When Dy2CuAu (Fm-3m) is calculated with PBEsol+U, the magnetic moment is 2.45 μB/atom.
We ran MACE-MPA-0 (machine-learned potential) on Sr2RuHgO6 (C2/m) and found that its volume per atom is 14.5 A^3/atom.
When CsRb2KS2 (P-4m2) (+1.2% uniaxial strain along [100]) is calculated with PBEsol+D3(BJ), the elastic strain energy is 0.308 meV/atom and the axial stress under uniaxial loading (tensile positive) is 0.224 GPa.
We ran GGA-PBEsol on Fe6MnPdB4 (Amm2) and found that its formation energy referenced to the Fmm2 phases of Fe3MnB2 and Fe3PdB2 is -0.681 meV/atom, its Poisson's ratio (Voigt–Reuss–Hill average) is 0.256, its polycrystalline longitudinal sound velocity is 7.030 km s⁻¹, its transverse acoustic velocity vT in polycrystalline form is 4.027 km s⁻¹ and its θD from the mean sound velocity is 638.9 K.